DFT results

## (0001) surface of β-Si₃N₄ with NH₂ and NH coverages of 6.0 and 6.0 nm⁻², Cl atom (bonded to Si; Cl-Si 2.04 Å; one of 4 alike) of intact adsorbed Si2Cl6, coverage 0.67 per nm²
PBEsol ΔSCF on r2SCAN+rVV10 geometries results
remark: its lab check passed, but had no case like this
Cl 2p3/2 core-electron binding energy (CEBE) from the adsorbate-free substrate's vacuum level on a scale anchored to one measured line: 203.90 eV

## amorphous InGaZnO4 of low density (5.24 g/cm³), Ga atom (bonded to 4 O at 1.83 to 1.87 Å), defect-free, quenched sample 7
HSE06 on r2SCAN geometries results
remark: such values missed their lab check; a learned potential made the glass
⁷¹Ga quadrupole coupling constant (C_Q): 8.5 MHz

## Ni/Ru(0001) (single adatom, 1 ML H in fcc hollows)
r2SCAN+rVV10 results
remark: this method missed its lab check on metal adatoms
E_ads (vs. isolated atom, negative = bound): -3.277 eV

## gaseous FeI2⁺, sextet, cation of: iron diiodide
PBE0-D3(BJ)//ωB97X-D3(BJ) results
remark: the quartet is spin-contaminated, so the true gap may differ much; a ground state's spin is unsure
relative electronic energy of the quartet state (sextet = 0): 0.34 eV

## a-In–Ga–Zn–O with cation ratio In:Ga:Zn = 2:2:1, O atom (bonded to 2 In and 2 Ga at 1.86 to 2.31 Å), defect-free, quenched sample 3
LAK on r2SCAN geometries results
remark: such values missed their lab check; a learned potential made the glass
C_Q(¹⁷O): 2.89 MHz

## aqueous conversion of [Ce(C6H4O2)(H2O)7]⁺ (tricapped trigonal prismatic, doublet, ligand bound by 2 phenolic O) to [Ce(C6H4O2)(H2O)5]⁺ (capped trigonal prismatic, doublet, ligand bound by 2 phenolic O), balanced by liquid water; ligand, in any protonation state: catecholate
ωB97M-V/SMD//B3LYP-D4 with no outer waters results
remark: not checked against measurements
standard ΔG at 25 °C: -10.4 kJ mol⁻¹

## isolated system of one neutral scandium atom and one neutral lead atom, lowest electronic state found
scalar-relativistic r2SCAN results
highest occupied orbital eigenvalue εH at 2.2 Å: -3.77 eV
highest occupied orbital eigenvalue εH at 2.4 Å: -4.00 eV
highest occupied orbital eigenvalue εH at 2.6 Å: -3.88 eV

## antipolar Pbca-ZrO₂ with 3.12% of the host cations replaced by strontium and 1.56% of the oxygen sites left vacant to compensate, clamped to the polar phase's (001) plane at -2% biaxial strain, in its own lowest orientation, one quasi-random Zr31SrO63 cell
LDA results
remark: not checked against measurements
energy relative to the polar orthorhombic Pca2_1 film: -42.5 meV per formula unit

## gas-phase reaction HF + Si(NH2)3 → H + SiF(NH2)3, second reactant: a molecular model of a K centre, which is a threefold Si with an unpaired electron; surface modeled: silicon nitride
ωB97X-D3(BJ) results
Si-F distance (new bond, second product): 1.61 Å
Mayer bond order of the new Si-F bond in the second product: 1.09
Hirshfeld charge on Si in the second product: 0.50 e

## Zn in place of one Si atom 3.1 Å below the Si-terminated C54-TiSi2(111) surface, axes a < b < c
rev-vdW-DF2 results
remark: the clean surface is partly reconstructed
height of Zn relative to the top atomic plane of the clean surface: -3.10 Å
Zn off-centering distance: 0.04 Å
Zn–Si NN distance: 2.56 Å
Zn–Ti NN distance: 2.64 Å
Bader effective charge of Zn: -0.20 e
largest host-lattice atomic displacement u_max: 0.12 Å

## cleavage of the Si–O bond in Si(OH)₃-OH by aqueous HCl, 3 further explicit waters, etchant at 1 mol/L, its parts already together, an alternative to the lowest path found, direct path with no adduct
PBE0-D3(BJ)/SMD//B3LYP-D4 results
remark: this method missed its lab check
activation free energy at 25 °C (largest rise from the reactants or any earlier minimum): 79.2 kJ mol⁻¹

## adsorbed CH₃NHC on the Si-terminated (011) surface of MnP-type RhSi (axis convention b < a < c)
rev-vdW-DF2 results
remark: this method missed its lab check
formation energy referenced to gas-phase CH₄, NH₃ and H₂: 2.59 eV

## gas-phase reaction Nb(NMe2)5 + H2O → Nb(NMe2)4(OH) + HNMe2
transition-state theory on ωB97M(2)//PBE0-D3(BJ) results
remark: not checked against measurements; the reactants first form a complex; the barrier from the reactants' complex may be much higher
decadic logarithm of the rate per molecule (s⁻¹) at T = 200 °C with 100 Pa of the co-reactant: 2.9
decadic logarithm of the rate per molecule (s⁻¹) at T = 300 °C with 100 Pa of the co-reactant: 2.7
decadic logarithm of the rate per molecule (s⁻¹) at T = 400 °C with 100 Pa of the co-reactant: 2.6

## electron-impact dissociative attachment of SbH₂F gas forming SbH₂ and F⁻
ωB97M-V//ωB97X-D3(BJ) results
remark: not checked against measurements
0 K thermochemical threshold energy: 0.96 eV

## uncovered (111) face of copper, surface Cu atom (bonded to 9 Cu, and to C of the adsorbate; 0.1 Å above the adsorbate-free surface's top heavy atom; one of 3 alike) beside intact adsorbed CH2, coverage 1.14 per nm²
RPBE ΔSCF on r2SCAN+rVV10 geometries results
Fermi-referenced Cu 2p3/2 XPS binding energy calibrated to a single measured peak: 932.73 eV
Cu 2p3/2 binding energy shift relative to the substrate peak: -0.08 eV

## the gas-phase dissociative ionization e⁻ + HfI(NMe2)3 → Hf(NMe2)3 + I⁺ + 2 e⁻
B2GP-PLYP-D3(BJ)//ωB97X-D3(BJ) results
remark: not checked against measurements; includes a large, rough spin-orbit shift
0 K thermochemical threshold energy: 14.70 eV

## formation of SiCl₂N(C(CH₃)(NCH(CH₃)₂))(CH(CH₃)₂)* and Cl* from SiCl₃N(C(CH₃)(NCH(CH₃)₂))(CH(CH₃)₂)* on the CoSi₂(111) surface terminated by Si atoms
harmonic transition-state theory on optB88-vdW//rev-vdW-DF2 results
remark: the same calculation in rev-vdW-DF2 missed its lab check on barriers
log10 of the backward rate constant in site⁻¹ s⁻¹ at 300 °C and unit coverages: -8.0
log10 of the reaction probability per gas-surface collision at 300 °C: -11.1

## Cu₂O [Pn3̄m], Sn-on-Cu substitution (SnCu)
r2SCAN with HSE06 band edges results
remark: spin-orbit coupling matters here, and is left out; a charge may not be stable; the carriers probably lie mostly on the host's atoms
acceptor ionization energy (0/−): 1.93 eV
charge-state transition level (0/−) under the CBM: 0.10 eV

## P-doped silica glass (PSG, atomic P/Si = 1/8, Si₃₂P₄O₇₄ supercell), one Ne atom, at one cell's lowest site, centred 2.96 Å from the nearest atom of the undisturbed glass, closest contact Ne to O 2.96 Å, at rest
r2SCAN+rVV10 results
remark: the glass is a bond-switching model
highest harmonic vibrational wavenumber of the guest in the rigid glass: 60 cm⁻¹
2nd largest harmonic wavenumber of the guest species with the host immobilized: 50 cm⁻¹

## H-terminated Si₀.₅Ge₀.₅(100)-(2×1) with one H per dimer atom, reaction Si-H* + GaMe3 → Si-GaMe2* + CH4 (ligand exchange on a hydrogen-ended surface), 1.22 nm² cell
RPBE//r2SCAN+rVV10 results
remark: not checked against measurements; one random arrangement of the alloy
ΔE_ads before reaction (negative if bound): 0.36 eV
energy of the separated products relative to the separated reactants: -0.63 eV
energy change from separated reactants to products still adsorbed on the surface: -0.49 eV
energy of desorption of the gaseous product: -0.14 eV

## HCHO on Hf/N-terminated HfN(100)
rev-vdW-DF2 results
remark: the program warned about an electronic state
adsorption zero-point energy difference, adsorbed minus free state: 0.06 eV
q_Bader(ads): -1.16 e
work-function difference between the surface with and without the adsorbate, one adsorbate per 1.03 nm²: 0.51 eV
top harmonic vibrational frequency of the adsorbed species: 2868 cm⁻¹

## gas-phase dissociative electron attachment e⁻ + IrCp(OH2) → Ir(OH2)⁻ (as loosely held pieces) + Cp
ωB97M-V//ωB97X-D3(BJ) results
remark: not checked against measurements; a ground state's spin is unsure
0 K thermochemical threshold energy: 1.89 eV

## amorphous indium-zinc oxide (1:3 In:Zn), Zn atom (bonded to 3 O and 1 H; to 4 O without the defect; 1.72 Å from the defect) at an O vacancy holding one H (charge -1; as H on metal; the missing O was bonded to 1 In and 3 Zn; nearest metals Zn at 2.0 Å, Zn at 2.1 Å, Zn at 2.4 Å, In at 2.5 Å and Zn at 3.1 Å)
LAK on r2SCAN geometries results
remark: such values missed their lab check; a learned potential made the glass; it may ionize in a larger cell; metals trap two of the electrons, and in HSE06 such forms are almost never as stable as charge +1; includes a lasting rearrangement of the glass
⁶⁷Zn C_Q: 17.9 MHz

## baddeleyite-type HfO₂, Cd-on-Hf substitution (CdHf), net spin 1 μB at charge +1 and 0 μB at charge 0
HISS results
remark: the same atoms are lower as another defect; this method missed its lab check
charge-state transition level (+/0) referenced to the VBM: 1.16 eV
donor ionization energy (+/0): 5.42 eV